Calculated properties

A Rh(In) center in bixbyite In2O3 [Ia-3] (neutral defect on the S6 indium site) was studied in r2SCAN + T-matrix (remark: not checked against measurements), where its minimum resonant phonon-scattering frequency, sharp or broad, from the phase shifts δ(ω) equals 4.6 THz.

An O atom (bonded to 3 In; 3.08 Å from the defect) at an O vacancy holding one H (charge +1; as H on metal; the missing O was bonded to 3 In and 1 Ga; nearest metals Ga at 1.9 Å, In at 2.1 Å, In at 2.3 Å, In at 2.7 Å and In at 3.6 Å) in In-Ga-O in the amorphous phase (In:Ga at. ratio 1:2) was studied in HSE06 on r2SCAN geometries (remark: such values missed their lab check; a learned potential made the glass), where its oxygen-17 quadrupolar coupling C_Q equals 5.67 MHz.